According to r2SCAN+SOC, the (100) surface of TaMo6 in I4/mmm (4.7 Å film) has a D(E) averaged from about 0.2 eV below to about 0.2 eV above E_F of 0.962 states/eV per atom.
According to AM05, a neutral Bi vacancy in BaZn2Bi2 in I4/mmm (25-atom cell, from the pure elements) (remark: doubtful: it includes the strain energy of another functional's geometry) has a formation energy of 1.50 eV.
At the PBEsol level, the (001) surface of Mg2CuAs2O8 in P-1 (12.4 Å film) shows an E_vac − E_CBM of 6.07 eV.
At the PBEsol level, a (010)-oriented Cs2PbSn2Te4 surface in C2/m (slab thickness = 4.4 Å) shows a surface energy of 0.25 J/m2.
At the SevenNet-0 (machine-learned potential) level, Sr3PbO4 in Pm-3m shows a compression modulus of 74 GPa.
At the optPBE-vdW level, a (010)-oriented KAuSe surface in Cmcm (slab thickness = 4.1 Å) shows an E_vac − E_CBM of 2.32 eV.
At the MEAM (force field) level, MnFe2Ni3 in C2/m (remark: without LO-TO splitting) shows a top zone-centre optical mode of 263 1/cm.
At the PET-OMat-S (machine-learned potential) level, Hg3Mg6Se4S2Te3 in Cm shows a S-wave velocity of the polycrystalline material of 1.773 km s⁻¹ and a θ_D from elastic constants of 192.2 K.
According to r2SCAN+rVV10, a (11-20)-oriented Co2AgCu surface in R3m (slab thickness = 3.9 Å) has a magnetic moment per atom of 0.96 μ_B/atom.
At the MS1 level, neutral Mg on the Ba site (MgBa) in BaMgAu in P31m (27-site supercell, all Δμ = 0 relative to the elemental phases) (remark: doubtful: it includes the strain energy of another functional's geometry) shows a formation energy of 0.53 eV.
At the HSEsol level, a (100)-oriented ZrVSe4 surface in P21 (slab thickness = 11.1 Å) (remark: doubtful: the cells may differ in a second way, such as a distortion that only some of them made, so their differences needn't come from the stated change) shows a workfunction of 5.85 eV.
At the LDA+U level, Tl on the In site (TlIn) in In2MnTeO8 in Cmmm (doped with 25% thallium) shows a net spin magnetization integrated over the cell of 5.999 μB and a highest spin magnetic moment among all atomic sites of 3.047 μB.
At the vdW-DF2 level, a (100)-oriented RuIn3 surface in Pnma (slab thickness = 10.9 Å) (remark: doubtful: it includes the strain energy of another functional's geometry) shows a surface energy of 0.60 J/m2.
At the HSEsol level, Ir4Cu in I4/m shows a compression modulus of 362 GPa.
According to r2SCAN+D3(BJ), a nanosheet of SnSSe in P63mc (2-layer slab) has a mean NN distance of 2.627 angstrom, a vertical height h between the lowest and highest atoms of 9.191 angstrom and a mean interlayer spacing ⟨d⟩ of 6.150 angstrom.
At the PBEsol level, Cl substituting for O in Li6UO6 in R-3m (1 in 24) shows an energy of substitution of 2.36 eV.